r2SCAN predicts that PdAlGe [Amm2] has a magnetic moment of 0.00 μB per atom. r2SCAN+rVV10 predicts that CdZnHf2N4 [R3m] has a volume of 12.3 Å³ per atom. r2SCAN gives V$_{8}$C$_{7}$ [Fm$\bar{3}$m] a magnetic moment of 0.00 μB per atom. r2SCAN predicts that LiAgIn2Se4 [I-4] has a shear modulus of 14 GPa and a Young's modulus of 38 GPa. r2SCAN predicts that V3MoN4 [P-6m2] has a shear modulus of 269 GPa and a Young's modulus of 646 GPa. r2SCAN predicts that CaCoN [P4$_{2}$/mmc] has a formation energy of -0.71 eV per atom. r2SCAN gives a (100)-oriented surface of RuP$_{3}$ [Im$\bar{3}$] a work function of 5.12 eV. r2SCAN predicts that a (111)-oriented surface of Co$_{3}$Ni$_{12}$Ga [Im$\bar{3}$m] has a work function of 4.94 eV. Boltzmann equation in r2SCAN predicts that Li$_{3}$Nb$_{3}$MoRu$_{4}$Ge$_{4}$ [R3m] (temperature: 300) has a mean width of the phonons, as a share of their frequency, at 300 K by the Boltzmann equation in r2SCAN of 0.33 % and a share of the lattice thermal conductivity that is tunnelling between modes at 300 K by the Boltzmann equation in r2SCAN of 2.35 %. r2SCAN+rVV10 gives K$_{2}$BaTe [I4/mmm] a volume of 59.2 Å³ per atom. HSE06 gives PtS [P4$_{2}$/mmc] a formation energy of -0.62 eV per atom. When it is measured, the formation enthalpy is -83.1 kJ/mol, or -0.431 eV/atom (cooperite (B17), 298 K). r2SCAN+U gives Rh$_{3}$VO$_{6}$ [R3] a volume of 10.5 Å³ per atom. Boltzmann equation in PET-MAD, on a structure that the potential relaxed and DFT didn't predicts that Cs3BaGaTe4 [P-43n] (temperature: 300) has a share of the lattice thermal conductivity that is tunnelling between modes at 300 K by the Boltzmann equation in a learned potential of 38.08 %, a share of the heat-carrying phonons' scattering that is by four-phonon collisions at 300 K by the Boltzmann equation in a learned potential of 6.4 %, a free path beyond which half of the heat is carried at 300 K by the Boltzmann equation in a learned potential of 22.5 nm, a lattice thermal conductivity along a at 300 K by the Boltzmann equation in a learned potential of 0.47 W/(m K), a lattice thermal conductivity along b at 300 K by the Boltzmann equation in a learned potential of 0.47 W/(m K) and a lattice thermal conductivity along c at 300 K by the Boltzmann equation in a learned potential of 0.47 W/(m K). r2SCAN+rVV10 gives Cs$_{2}$S$_{2}$O$_{5}$ [P2$_{1}$/m] a formation energy of -1.75 eV per atom. In experiments on Cs2S2O5 (phase not stated), the formation enthalpy is -1521 kJ/mol (298 K). r2SCAN gives the (10-1) surface of Ta6O [C2/c] a surface energy of 2.52 J/m². r2SCAN gives MgPtSi [Pnma] a density of 8.58 g/cm³, an energy above competing phases of 5 meV/atom, a cohesive energy of 4.79 eV/atom and a states at Fermi level of 0.28 per eV per atom. DD-r2SCANH with spin-orbit coupling gives Ag$_{2}$S$_{3}$ [Fdd2] an excess of the least direct gap over the band gap by DD-r2SCANH of 0.06 eV. r2SCAN gives a (10$\bar{1}$)-oriented surface of ZnV$_{4}$O$_{11}$ [C2/m] a surface energy of 0.37 J/m². r2SCAN+rVV10 gives LiBeP [Pnma] a bulk modulus of 79 GPa. Meep, on r2SCAN+U with the gap of HSE06 gives Cu$_{3}$V$_{2}$O$_{8}$ [P2$_{1}$/c] a wire-grid extinction ratio at 193 nm of 37.4 dB and a wire-grid transmittance at 193 nm of 25 %. r2SCAN predicts that Lu$_{2}$Co$_{3}$Ga$_{9}$ [Cmcm] has a formation energy of -0.43 eV per atom. harmonic phonons (r2SCAN, with PBEsol+U's Born charges) gives Li$_{5}$Ni$_{4}$GaTi$_{2}$O$_{12}$ [C2] a zero-point energy by r2SCAN of 66.8 meV per atom, a top of the phonon spectrum by r2SCAN of 702 cm⁻¹, a lowest phonon among the waves that double the cell (negative if imaginary) by r2SCAN of 64 cm⁻¹, a ratio of the lowest phonon gap's upper edge to its lower (1 if there is no gap) by r2SCAN of 1 and a harmonic heat capacity per volume at 298 K by r2SCAN of 3.63 MJ/(m³·K). HSE06 gives Be$_{4}$Si$_{3}$P$_{2}$Se$_{3}$ [P$\bar{4}$m2] a least vertical distance from the electrons' band to the next, near its edge, in HSE06, up to 5 eV of 0.56 eV. HSE06 predicts that AlB$_{2}$N$_{3}$ [Imm2] has a formation energy of -1.12 eV per atom. HSE06 predicts that KLaSn2Te2O12 [P312] has a calculated least direct gap of 4.79 eV. r2SCAN predicts that Nd$_{2}$Zn$_{5}$Ge$_{3}$ [P4mm] (remark: 4f moments left out) has a magnetic moment of 0.00 μB per atom. r2SCAN predicts that a (131)-oriented surface of Sc$_{12}$C$_{5}$S$_{7}$ [P2/m] has a work function of 3.18 eV. r2SCAN gives TiSnO$_{4}$ [Pbca] a density of 5.64 g/cm³, an energy above competing phases of 20 meV/atom and a cohesive energy of 5.80 eV/atom. r2SCAN+D4 predicts that NbSI2 [P1] has a calculated excess of a free layer's least direct gap over its band gap of 0.00 eV, a depth of a free layer's highest filled level below the vacuum's of 5.52 eV, a step in the vacuum level across a free layer of 0.00 eV, a calculated excess of a free layer's band gap over the crystal's of 0.06 eV and a net moment of a free layer of 0 μB per nm². Eliashberg theory (on r2SCAN's linear response, with PBEsol's spin-orbit correction) gives ScPt$_{2}$Al [P6$_{3}$/mmc] (spin-orbit: if heavy) a superconducting temperature by isotropic Eliashberg theory of 0.7 K, a superconducting temperature by anisotropic Eliashberg theory in r2SCAN, with any correction for spin-orbit coupling of 1.1 K, an electron-phonon coupling λ of 0.47, a logarithmic mean energy of the phonons that couple in r2SCAN, with any correction for spin-orbit coupling of 14.8 meV, a Sommerfeld coefficient γ in r2SCAN, with any correction for spin-orbit coupling of 8.75 mJ/(mol K²) and a London penetration depth without defects in r2SCAN, with any correction for spin-orbit coupling of 55 nm. r2SCAN+U+rVV10 predicts that β-V2O5 [P21/m] has a shear modulus of 48 GPa and a Young's modulus of 116 GPa. r2SCAN+rVV10 predicts that AgCuCdAlSe$_{4}$ [I$\bar{4}$] has a formation energy of -0.54 eV per atom.